First-principles data

SrZn2N2 (P2/m), uniaxial strain ∥ [100]: +1.6%; LAK; average DOS within approximately ±0.2 eV of the Fermi level: 0.157 states/eV per atom
Al2AsSb (Cm), -1.6% isotropic strain within the (100) plane; GGA-PBEsol; strain energy Es: 5.718 meV/atom; half-trace of the in-plane stress tensor (compression negative): -2.204 GPa